Q: What does r²SCAN+rVV10 give for Au2SnSe3 [Cc]?
A: The incompressibility is 30 GPa.

Q: What does HSE06 give for hexagonal WGe2 [P6_222, #180]?
A: The calculated VBM–CBM gap is 0.0 eV.

Task: estimate the PBEsol result for tetragonal TiV2 [I4/mmm, #139].
Answer: G-modulus 39 GPa and Young's modulus 107 GPa

Q: What does HSE06 give for cinnabar (HgS)?
A: The calculated VBM–CBM gap is 2.2 eV.
Experiment gives it a band gap of 2.0 eV (red form).

Q: What does r²SCAN give for the (010) face of orthorhombic Ca2BiO2(AsO4) [Cmc2_1, #36]?
A: The surface energy σ is 0.6 J/m².

Q: What does r²SCAN+rVV10 give for orthorhombic ScRhGe [Pnma, #62]?
A: The ΔH_f is -1.1 eV/atom.

Q: What does r²SCAN give for orthorhombic Sc2MgHf [Pmmn, #59]?
A: The theoretical density is 5.25 g/cm^3, the energy above the lowest-energy combination of other phases is 119 meV per atom, the crystal binding energy relative to isolated atoms is 3.95 eV/atom and the Fermi-level density of states is 0.82 per eV per atom.

Q: What does r²SCAN give for trigonal ZrNb3Al2C2 [P3m1, #156]?
A: The elongation of the crystal's equilibrium form is 1.12, the equilibrium crystal shape (ECS) flatness is 1, the relative area of the most exposed facet family in the Wulff construction is 44 %, the area-averaged γ of the equilibrium crystal shape (ECS) is 2.20 J/m², the formation energy at a particle size of 5 nm is -0.359 eV/atom and the equilibrium morphology sphericity is 0.93.

Q: What does r²SCAN give for the (100) surface of Y3Ag3Ga8 [Immm]?
A: The work function φ is 4.3 eV.

Task: estimate the r²SCANh result for monoclinic Ag2SiS3 [P2_1/c, #14].
Answer: volume per atom 22 Å³/atom

Q: What does r²SCAN give for trigonal CrSi35C36 [P3m1, #156]?
A: The theoretical density is 3.26 g/cm^3, the energy above the lowest-energy combination of other phases is 29 meV per atom and the crystal binding energy relative to isolated atoms is 6.39 eV/atom.

Task: estimate the r²SCAN, averaged at 300 K, over all directions result for BaZnO2 [P3121].
Answer: average hole effective mass 4.12 m0

Q: What does r²SCAN give for hexagonal V3C [P6_322, #182]?
A: The calculated VBM–CBM gap is 0.0 eV.

Task: estimate the r²SCAN+rVV10 result for monoclinic Sb(BF4)F4 [P2_1/c, #14].
Answer: ΔH_f -2.6 eV/atom

Task: estimate the r²SCAN result for tetragonal Ta5Mo4Fe [P4/mmm, #123].
Answer: G-modulus 80 GPa and Young's modulus 216 GPa

Task: estimate the an optimally tuned hybrid with spin-orbit coupling result for tetragonal AgCuAl2Te4 [I-4, #82].
Answer: calculated VBM–CBM gap 2.3 eV